DFT results

We ran HSE06 hybrid DFT on an orthorhombic SnAu2Cs2S4(011) slab (Fddd) (top layer Cs, then S, from the bulk band edges) and found that its valence band maximum below the vacuum level is 4.87 eV.